Simulation summary

SiC_ad → Cad + Si_ad on the (101̄5) surface of Ru
functional: rev-vdW-DF2
remark: this method missed its lab check
activation energy from the adsorbed reactant: 0.13 eV

decomposition of adsorbed CHCO to adsorbed CH and adsorbed CO on the Mo(321) surface
functional: rev-vdW-DF2
remark: this method missed its lab check; the saddle has no imaginary mode on a rigid slab
activation energy from the adsorbed reactant: 0.85 eV

dissociation of adsorbed Mo(NH)F₂ into adsorbed Mo(NH)F and F on Mo/N-terminated β-Mo₂N(001)
functional: optB88-vdW//rev-vdW-DF2
remark: the same calculation in rev-vdW-DF2 missed its lab check
activation energy from the adsorbed reactant: 0.39 eV

cyclo[CCCHCHCHCH]* -> cyclo[CCCCHCHCH]* + H* on Al-terminated Al₃Ti(110)
functional: RPBE//rev-vdW-DF2
activation energy from the adsorbed reactant: 1.83 eV

reaction Al(CH3CH(CH2)CH3)(EtCp)* → Al(EtCp)* + CH3CH(CH2)CH3* on Al/Ir-terminated IrAl(110)
functional: RPBE//rev-vdW-DF2
remark: a much lower path may exist
activation energy from the adsorbed reactant: 1.46 eV

detachment of acac from SiH in SiHOC(CH₃)(CHC(CH₃)(O))* on Ir(111), with both fragments remaining adsorbed, acac: acetylacetonate
functional: optB88-vdW//rev-vdW-DF2
remark: the same calculation in rev-vdW-DF2 missed its lab check
activation energy from the adsorbed reactant: 0.68 eV

surface decomposition of SiH₃Cl* to SiH₃* + Cl* on the Si termination of Mo₅Si₃(110)
functional: RPBE//rev-vdW-DF2
remark: a lower path, on which other bonds change too, may exist; it probably has a faster way to split
activation energy from the adsorbed reactant: 1.21 eV
transition-state energy relative to the gas-phase reactant: 0.66 eV

Rh(211): cyclo[C(CH₂)CHCHCHCH]* → cyclo[C(CH)CHCHCHCH]* + H*
functional: rev-vdW-DF2
remark: this method missed its lab check
activation energy from the adsorbed reactant: 0.77 eV
transition-state energy relative to the gas-phase reactant: -2.95 eV

bond scission in CHCCCHC* giving CHCC* and CHC* on C49-TiSi₂(021) terminated by Si atoms (lattice constants a < c < b)
functional: rev-vdW-DF2
remark: this method missed its lab check; the surface itself rearranges
activation energy from the adsorbed reactant: 1.11 eV

reaction AlH3(N(CH3)3)* → AlH2(N(CH3)3)* + H* on Al-terminated θ-CuAl2(001) precovered with 1.1 dmap per nm², 1.83 nm² cell, dmap: 1-dimethylamino-2-propoxide
functional: rev-vdW-DF2
remark: this method missed its lab check on clean surfaces' barriers; the surface itself rearranges
activation energy from the adsorbed reactant: 0.56 eV
transition-state energy relative to the gas-phase reactant: -1.06 eV

the reaction CH3C* → CH3* + C* on Al-terminated RuAl(100)
functional: r2SCAN+rVV10//rev-vdW-DF2
remark: the same calculation in rev-vdW-DF2 missed its lab check
activation energy from the adsorbed reactant: 1.30 eV

Al(CH₂CHCH₂)(C₂H₅)(a) → Al(C₂H₅)(a) + CH₂CHCH₂(a), CoAl(110), Al/Co termination
functional: r2SCAN+rVV10//rev-vdW-DF2
remark: the same calculation in rev-vdW-DF2 missed its lab check; the slab's lower magnetic state isn't used
activation energy from the adsorbed reactant: 0.17 eV